Simulation summary

wurtzite GaN (P6_3mc), complex formed by a phosphorus-on-nitrogen substitution and the nitrogen self-interstitial (P_N–N_i), charge -1, C1 symmetry, local vibrational mode: the 3rd highest of 3 found about its light atoms, shared by the defect's P and N, in a phonon gap by DFT-r2SCAN -> share of the mode's kinetic energy (on the defect's P) 0.32, share of the mode's kinetic energy (on the defect's N) 0.21, share of the mode's kinetic energy (on a Ga 2.16 Å from the defect's P) 0.13, share of the mode's kinetic energy (on a Ga 2.15 Å from the defect's P) 0.08, share of the mode's kinetic energy (on a Ga 1.98 Å from the defect's N) 0.07, share of the mode's kinetic energy (on a Ga 1.82 Å from the defect's N) 0.06